| Crystal | Space group | Case | Method | Magnetic moment [μB/atom] |
|---|---|---|---|---|
| MgVI4 | C2/m | spins parallel | rev-vdW-DF2 | 0.50 |
| Sr2V2O5 | Pmmm | - | optPBE-vdW | 0.17 |
| TiNbCo3Al3 | Pmm2 | - | BLYP | 0.24 |
| Ti4WCu3 | P4/mmm | - | PBEsol+SOC | 0.24 |